One NH3 molecule in amorphous SiO2 of low density (at one cell's bottleneck, centred 2.79 Å from the nearest atom of the undisturbed glass, closest contact H to O 2.28 Å) was studied in r2SCAN on r2SCAN+rVV10 geometries (remark: not checked against measurements; the glass is a bond-switching model; what the saddle joins is unconfirmed; the top is approximate, as no saddle converged), where its permeation barrier (highest point on the lowest-barrier path through the glass, relative to the free gas) equals -0.03 eV and its Ea for diffusion (highest transition state on the easiest route through the glass vs. the most stable site) equals 0.78 eV.
Within rev-vdW-DF2 on r2SCAN+rVV10 geometries, one CO2 molecule in H-free amorphous silicon oxycarbide with 9 at.% C (Si42C10O64 model) (remark: not checked against measurements; the glass is a bond-switching model; for the intact gas, which may also react with the glass; in some cells one of the path's saddles is unconfirmed, so the barrier may be too low) is found to have a median permeation activation energy EP (5 cells, maximum along the most favorable pathway through the glass, measured from the free gas) of 0.55 eV and a median of ETS − E_min for diffusion over 5 cells (TS: highest point of the easiest path through the glass, min: lowest-energy site) of 1.01 eV.
One N2 molecule in glassy HfO2 (closest guest–host pair N···O at 1.74 Å, in one cell's bottleneck centred 1.68 Å from the nearest atom of the glass without the guest) was studied in rev-vdW-DF2 on r2SCAN+rVV10 geometries (remark: not checked against measurements; a learned potential made the glass; for the intact gas, which may also react with the glass; the gas reacts beyond the saddle; the gas is partly an ion, which semilocal DFT favours; a lower path may be missing), where its permeation barrier (highest point on the lowest-barrier path through the glass, relative to the free gas) equals 4.84 eV and its Ea for diffusion (highest transition state on the easiest route through the glass vs. the most stable site) equals 4.19 eV.
Within rev-vdW-DF2 on r2SCAN+rVV10 geometries, one HF molecule in Si36N22C28H54 model of a-SiCN:H at 39 at% H (in the limiting constriction of one cell, whose centre lies 1.91 Å from the nearest atom of the undistorted network, shortest contact 1.88 Å for H···H) (remark: not checked against measurements; the glass is a bond-switching model; for the intact gas, which may also react with the glass) is found to have a permeation barrier (highest point on the lowest-barrier path through the glass, relative to the free gas) of -0.10 eV and an Ea for diffusion (highest transition state on the easiest route through the glass vs. the most stable site) of 0.63 eV.
One N2 molecule in organosilicate glass (SiCOH) with two methyl groups to three Si (modelled as Si27C18O45H54) was studied in PBE0-D3(BJ) on r2SCAN+rVV10 geometries (remark: not checked against measurements; the glass is a bond-switching model; in some cells the top is approximate, as no saddle converged, or the gas only turns or shifts at the saddle, or what the saddle joins is unconfirmed, or one of the path's saddles is unconfirmed, so the barrier may be too low), where its median permeation activation energy EP (5 cells, maximum along the most favorable pathway through the glass, measured from the free gas) equals 0.17 eV and its median of ETS − E_min for diffusion over 5 cells (TS: highest point of the easiest path through the glass, min: lowest-energy site) equals 0.39 eV.
One He atom in amorphous Si2N2O (at one cell's bottleneck, in a ring of 7 Si, 6 N and 1 O atoms, centred 1.91 Å from the nearest atom of the undisturbed glass, closest contact He to O 2.04 Å) was studied in PBE0-D3(BJ) on r2SCAN+rVV10 geometries (remark: not checked against measurements; a learned potential made the glass), where its permeation barrier (highest point on the lowest-barrier path through the glass, relative to the free gas) equals 0.88 eV and its Ea for diffusion (highest transition state on the easiest route through the glass vs. the most stable site) equals 0.81 eV.
One H2 molecule in sp²-bonded amorphous BN (diffusion bottleneck of a single cell, in an B9N9 ring, centered 2.15 Å from the closest atom of the guest-free glass, closest contact d(H–N) = 1.96 Å) was studied in r2SCAN on r2SCAN+rVV10 geometries (remark: not checked against measurements; the glass is a bond-switching model; for the intact gas, which may also react with the glass), where its permeation barrier (highest point on the lowest-barrier path through the glass, relative to the free gas) equals 0.56 eV and its Ea for diffusion (highest transition state on the easiest route through the glass vs. the most stable site) equals 0.61 eV.
One HF molecule in glassy Si4O5N2 (one amorphous cell, at its Si6N1O5 ring bottleneck, nearest atom 2.11 Å from the center in the gas-free matrix, minimum penetrant–matrix distance H–O 1.55 Å) was studied in r2SCAN+rVV10 (remark: not checked against measurements; a learned potential made the glass; for the intact gas, which may also react with the glass), where its permeation barrier (highest point on the lowest-barrier path through the glass, relative to the free gas) equals 0.45 eV, its Ea for diffusion (highest transition state on the easiest route through the glass vs. the most stable site) equals 1.04 eV and its ZPVE contribution to the permeation energy barrier equals 0.09 eV.
Within PBE0-D3(BJ) on r2SCAN+rVV10 geometries, one triplet O2 molecule in methyl-terminated OSG (SiCOH) with Me/Si = 1.0 (Si22C22O33H66 cell) (closest guest–host pair O···H at 2.18 Å, in one cell's bottleneck centred 1.68 Å from the nearest atom of the glass without the guest) (remark: not checked against measurements; the glass is a bond-switching model; the search can miss sites where the gas takes an electron or reacts; what the saddle joins is unconfirmed; the barrier is only a lower bound for its path; a lower path may be missing; the top is approximate, as no saddle converged) is found to have a permeation barrier (highest point on the lowest-barrier path through the glass, relative to the free gas) of 0.46 eV and an Ea for diffusion (highest transition state on the easiest route through the glass vs. the most stable site) of 0.58 eV.
One Ne atom in borophosphosilicate glass with a 3:2:14 molar ratio of boron to phosphorus to silicon (model composition Si28B6P4O75) (at the limiting constriction of one cell, ringed by 5 Si, 1 B, 1 P and 7 O atoms, centre 2.04 Å from the nearest atom of the unperturbed matrix, nearest contact Ne–O at 2.45 Å) was studied in r2SCAN+rVV10 (remark: not checked against measurements; the glass is a bond-switching model; the top is approximate, as no saddle converged), where its permeation barrier (highest point on the lowest-barrier path through the glass, relative to the free gas) equals 0.22 eV, its Ea for diffusion (highest transition state on the easiest route through the glass vs. the most stable site) equals 0.37 eV and its ZPVE contribution to the permeation energy barrier equals 0.02 eV.
One H2O molecule in amorphous phosphosilicate with a 1:8 phosphorus-to-silicon atom ratio (represented by Si32P4O74) was studied in rev-vdW-DF2 on r2SCAN+rVV10 geometries (remark: not checked against measurements; the glass is a bond-switching model; in some cells a lower path may be missing, or one of the path's saddles is unconfirmed, so the barrier may be too low), where its median permeation activation energy EP (5 cells, maximum along the most favorable pathway through the glass, measured from the free gas) equals 0.27 eV and its median of ETS − E_min for diffusion over 5 cells (TS: highest point of the easiest path through the glass, min: lowest-energy site) equals 0.77 eV.
One H2 molecule in a-C:H (36 at.% H, C96H54) was studied in PBE0-D3(BJ) on r2SCAN+rVV10 geometries (remark: the same calculation in r2SCAN+rVV10 missed its lab check on average over such films; the glass is a bond-switching model), where its median permeation activation energy EP (5 cells, maximum along the most favorable pathway through the glass, measured from the free gas) equals 0.53 eV and its median of ETS − E_min for diffusion over 5 cells (TS: highest point of the easiest path through the glass, min: lowest-energy site) equals 0.68 eV.
Within PBE0-D3(BJ) on r2SCAN+rVV10 geometries, one NH3 molecule in hydrogenated amorphous silicon nitride (a-SiN:H, 20 at.% H, Si44N62H26 supercell) (passing through one cell's bottleneck ring (7 Si, 7 N), centered 1.45 Å from the nearest glass atom before insertion, nearest contact H···H = 1.67 Å) (remark: not checked against measurements; the glass is a bond-switching model; bonds of the glass change; for the intact gas, which may also react with the glass; a lower path may be missing) is found to have a permeation barrier (highest point on the lowest-barrier path through the glass, relative to the free gas) of 2.40 eV.
Within r2SCAN+rVV10, one HF molecule in hydrogenated amorphous silicon, with 10% H (modelled as H12Si108) (at one cell's bottleneck, in a ring of 16 Si atoms, centred 1.39 Å from the nearest atom of the undisturbed glass, closest contact H to H 1.22 Å) (remark: not checked against measurements; a learned potential made the glass; for the intact gas, which may also react with the glass) is found to have a permeation barrier (highest point on the lowest-barrier path through the glass, relative to the free gas) of 0.72 eV, an Ea for diffusion (highest transition state on the easiest route through the glass vs. the most stable site) of 1.04 eV and a ZPVE contribution to the permeation energy barrier of 0.05 eV.
Within r2SCAN+rVV10, one H2O molecule in amorphous Si40O40N18C10H14 cell representing SiOCN with 11 at.% H (closest guest–host pair H···O at 2.18 Å, in one cell's bottleneck centred 3.09 Å from the nearest atom of the glass without the guest) (remark: not checked against measurements; the glass is a bond-switching model; for the intact gas, which may also react with the glass; the top is approximate, as no saddle converged) is found to have a permeation barrier (highest point on the lowest-barrier path through the glass, relative to the free gas) of -0.46 eV, an Ea for diffusion (highest transition state on the easiest route through the glass vs. the most stable site) of 0.34 eV and a ZPVE contribution to the permeation energy barrier of 0.06 eV.
Within r2SCAN on r2SCAN+rVV10 geometries, one He atom in fluorosilicate glass (SiOF) with 7% F (modelled as Si36F8O68) (at one cell's bottleneck, in a ring of 8 Si and 8 O atoms, centred 2.41 Å from the nearest atom of the undisturbed glass, closest contact He to O 2.52 Å) (remark: not checked against measurements; the glass is a bond-switching model) is found to have a permeation barrier (highest point on the lowest-barrier path through the glass, relative to the free gas) of 0.12 eV and an Ea for diffusion (highest transition state on the easiest route through the glass vs. the most stable site) of 0.11 eV.
Within r2SCAN+rVV10, one CO molecule in hydrogenated amorphous silicon carbide (SiC:H) with 42% H (modelled as Si40C44H60) (at one cell's bottleneck, in a ring of 9 Si and 9 C atoms, centred 1.53 Å from the nearest atom of the undisturbed glass, closest contact C to H 1.86 Å) (remark: not checked against measurements; the glass is a bond-switching model; for the intact gas, which may also react with the glass; a lower path may be missing) is found to have a permeation barrier (highest point on the lowest-barrier path through the glass, relative to the free gas) of 1.87 eV, an Ea for diffusion (highest transition state on the easiest route through the glass vs. the most stable site) of 1.90 eV and a ZPVE contribution to the permeation energy barrier of 0.06 eV.
Within r2SCAN+rVV10, one H2 molecule in glassy GeS2 (diffusion bottleneck of a single cell, in an Ge9S8 ring, centered 2.37 Å from the closest atom of the guest-free glass, closest contact d(H–S) = 2.49 Å) (remark: not checked against measurements; a learned potential made the glass; the top is approximate, as no saddle converged) is found to have a permeation barrier (highest point on the lowest-barrier path through the glass, relative to the free gas) of 0.28 eV, an Ea for diffusion (highest transition state on the easiest route through the glass vs. the most stable site) of 0.38 eV and a ZPVE contribution to the permeation energy barrier of 0.08 eV.
Within r2SCAN+rVV10, one He atom in glassy Al2O3 (diffusion bottleneck of a single cell, in an Al4O4 ring, centered 1.91 Å from the closest atom of the guest-free glass, closest contact d(He–O) = 2.05 Å) (remark: not checked against measurements; a learned potential made the glass) is found to have a permeation barrier (highest point on the lowest-barrier path through the glass, relative to the free gas) of 1.54 eV, an Ea for diffusion (highest transition state on the easiest route through the glass vs. the most stable site) of 1.40 eV and a ZPVE contribution to the permeation energy barrier of 0.09 eV.
Within PBE0-D3(BJ) on r2SCAN+rVV10 geometries, one H2 molecule in hydrogenated amorphous silicon carbonitride (SiCN:H) with 21% H (modelled as Si46N32C26H28) (at one cell's bottleneck, in a ring of 6 Si, 3 C and 3 N atoms, centred 1.46 Å from the nearest atom of the undisturbed glass, closest contact H to H 1.81 Å) (remark: not checked against measurements; the glass is a bond-switching model; for the intact gas, which may also react with the glass) is found to have a permeation barrier (highest point on the lowest-barrier path through the glass, relative to the free gas) of 1.40 eV and an Ea for diffusion (highest transition state on the easiest route through the glass vs. the most stable site) of 1.54 eV.